{"formula": "free-standing cubic (P-43m) HfO2(111) slab with 5 cation layers", "case": "each face with 2 O exchanged for NH per 44 Å²", "xc": "one-shot HSE06 on r2SCAN+rVV10 orbitals and geometries", "remark": "not checked against measurements", "parent-crystal ΔE vs. bulk monoclinic (P21/c) [meV per cation]": 184.8}
{"formula": "unsupported (011) nanosheet comprising 8 cationic layers of orthorhombic Pca21-ZrO2", "case": "polar c axis, coverage of 3 NH3 per 38 Å² on each face", "xc": "r2SCAN+rVV10", "remark": "not checked against measurements", "parent-crystal ΔE vs. bulk monoclinic (P21/c) [meV per cation]": 34.8}
{"formula": "a free-standing (101) film of 5 cation layers cut from tetragonal (P42/nmc) Hf0.5Zr0.5O2", "case": "indexed on a 3.6 × 3.6 × 5.2 Å cell, Hf and Zr in alternate planes, with 3 NH3 taken up on each face per 45 Å² cell", "xc": "one-shot HSE06 on r2SCAN+rVV10 orbitals and geometries", "remark": "not checked against measurements", "parent-crystal ΔE vs. bulk monoclinic (P21/c) [meV per cation]": 125.9}